Simulation summary

gas-phase reaction ZnH(NMe2) → ZnH + NMe2
functional: PBE0-D3(BJ)
remark: not checked against measurements
bond dissociation enthalpy (BDE) at 298 K: 274.8 kJ/mol
ΔrS(298 K, 1 bar): 160 J/(mol K)

gas-phase reaction AuCl(PMe3) → AuCl + PMe3
functional: ωB97M-V//PBE0-D3(BJ)
remark: this method missed its lab check
bond dissociation enthalpy (BDE) at 298 K: 281.0 kJ/mol
ΔrG (298 K, 1 bar): 234 kJ/mol
ΔrG (500 K, 1 bar): 201 kJ/mol
ΔrG (700 K, 1 bar): 168 kJ/mol

gas-phase reaction GaHF2 → GaHF + F
functional: ωB97M(2)//PBE0-D3(BJ)
remark: not checked against measurements
bond dissociation enthalpy (BDE) at 298 K: 531.5 kJ/mol

gas-phase reaction GeH3(OMe) → GeH3 + OMe
functional: CCSD(T)//PBE0-D3(BJ)
remark: not checked against measurements
bond dissociation enthalpy (BDE) at 298 K: 367.5 kJ/mol

gas-phase reaction Sb(NCO)3 → Sb(NCO)2 + NCO
functional: CCSD(T)//PBE0-D3(BJ)
remark: not checked against measurements
bond dissociation enthalpy (BDE) at 298 K: 330.1 kJ/mol

gas-phase reaction Ti(iPr)Cl3 → TiCl3 + iPr
functional: CCSD(T)//PBE0-D3(BJ)
bond dissociation enthalpy (BDE) at 298 K: 214.6 kJ/mol

gas-phase reaction TaCl(NMe2)4 → TaCl(NMe2)3 + NMe2
functional: ωB97M-V//PBE0-D3(BJ)
remark: not checked against measurements
bond dissociation enthalpy (BDE) at 298 K: 288.4 kJ/mol
ΔrG (298 K, 1 bar): 228 kJ/mol
ΔrG (500 K, 1 bar): 188 kJ/mol
ΔrG (700 K, 1 bar): 148 kJ/mol

the gas-phase reaction SiMe(NH2)3 → Si(NH2)3 + Me
functional: ωB97M(2)//PBE0-D3(BJ)
bond dissociation enthalpy (BDE) at 298 K: 400.8 kJ/mol

gas-phase reaction ScCl2(NCO) → ScCl2 + NCO
functional: ωB97M-V//PBE0-D3(BJ)
remark: not checked against measurements
bond dissociation enthalpy (BDE) at 298 K: 491.2 kJ/mol
ΔrG (298 K, 1 bar): 445 kJ/mol
ΔrG (500 K, 1 bar): 411 kJ/mol
ΔrG (700 K, 1 bar): 378 kJ/mol

gas-phase reaction Fe(dmamp)3 → Fe(dmamp)2 + dmamp, dmamp: 1-dimethylamino-2-methyl-2-propoxo
functional: PBE0-D3(BJ)
remark: not checked against measurements; a ground state's spin is unsure
bond dissociation enthalpy (BDE) at 298 K: 243.7 kJ/mol
ΔrS(298 K, 1 bar): 228 J/(mol K)

the gas-phase reaction HfCl3(OSiH3) → HfCl3 + OSiH3
functional: r2SCAN-D4//PBE0-D3(BJ)
remark: not checked against measurements
bond dissociation enthalpy (BDE) at 298 K: 562.0 kJ/mol

gas-phase reaction Ta(OH)3 → Ta(OH)2 + OH
functional: r2SCAN-D4//PBE0-D3(BJ)
remark: not checked against measurements; a ground state's spin is unsure
bond dissociation enthalpy (BDE) at 298 K: 502.2 kJ/mol

gas-phase reaction LaCl3(PMe3) → LaCl3 + PMe3
functional: r2SCAN-D4//PBE0-D3(BJ)
remark: not checked against measurements
bond dissociation enthalpy (BDE) at 298 K: 115.0 kJ/mol

the gas-phase reaction Mo(CO)5(PF3) → Mo(CO)4(PF3) + CO
functional: ωB97M(2)//PBE0-D3(BJ)
remark: this method missed its lab check
bond dissociation enthalpy (BDE) at 298 K: 170.5 kJ/mol

gas-phase reaction RuBr2 → RuBr + Br
functional: CCSD(T)//PBE0-D3(BJ)
remark: not checked against measurements; spin-orbit coupling is treated only roughly; the program warned about an electronic state
bond dissociation enthalpy (BDE) at 298 K: 347.0 kJ/mol

gas-phase reaction SiF(OMe)3 → SiF(OMe)2 + OMe
functional: ωB97M-V//PBE0-D3(BJ)
remark: not checked against measurements
bond dissociation enthalpy (BDE) at 298 K: 520.2 kJ/mol
ΔrG (298 K, 1 bar): 464 kJ/mol
ΔrG (500 K, 1 bar): 424 kJ/mol
ΔrG (700 K, 1 bar): 385 kJ/mol